DFT results

yttrium gallium aluminum nitride YGaAl2N4 (#156), neutral O interstitial, 32-atom cell, from the pure elements
functional: revPBE
remark: doubtful: it includes the strain energy of another functional's geometry
defect formation enthalpy ΔH_f: -0.30 eV

LaPbBaPO6 (#216)
functional: PBEsol
remark: doubtful: the cell and its end members may not have kept one structure
enthalpy of mixing ΔH_mix from the Fm-3m end members Ba2LaPO6 and Pb2LaPO6: -2.007 meV/atom

face-centered cubic Co (110) surface, 5.0 Å film
functional: r2SCAN+rVV10
density of states within about 0.2 eV of the Fermi energy: 1.045 states/eV per atom
degree of spin polarisation around E_F: -71.39 %
max. atomic spin moment m_s: 2.064 μ_B

Sn3SSe2 (P-3m1), neutral Sn-on-S antisite, 24-atom cell
functional: PBEsol
calculated HOMO-LUMO energy gap ΔE_HL: 0.000 eV

SrSi2, (11-20) film, about 10 Å thick, with La for the outermost Sr
functional: PBE
density of states within about 0.2 eV of the Fermi energy: 0.420 states/eV per atom

zinc-blende SiGe (F-43m), (110) surface, 17.7 Å film, hydrogen-capped
functional: PBEsol
ionisation energy: 4.37 eV

In6As2Sb3P (#8)
functional: PET-OMat-S (machine-learned potential)
remark: doubtful: the cell and its end members may not have kept one structure
enthalpy of mixing ΔH_mix from the Cmc21 end members In3AsSb2 and In3AsP2: 14.41 meV/atom

zinc-blende CdS (110) surface (#216), 18.5 Å film
functional: PBEsol
ionisation energy: 5.98 eV
lab value: CdS (phase not stated): ionisation energy = 6.7 eV (single crystal, (110) face, 1x1 surface)